First-principles data

Fe on Zn's site in zinc-blende ZnSe (F-43m) (net spin 5 μB at charge +1 and 4 μB at charge 0) was studied in HSE06 (remark: such values missed their lab check), where its reorganisation energy λ for q = +1, starting at the q = 0 equilibrium geometry equals 0.26 eV, its HR factor, q = +1, starting at the q = 0 geometry equals 11, its ħω_eff, charge state q = +1, along the +1/0 configuration coordinate equals 22 meV, its reorganisation energy λ for q = 0, starting at the q = +1 equilibrium geometry equals 0.27 eV, its HR factor, q = 0, starting at the q = +1 geometry equals 11 and its ħω_eff, charge state q = 0, along the +1/0 configuration coordinate equals 23 meV.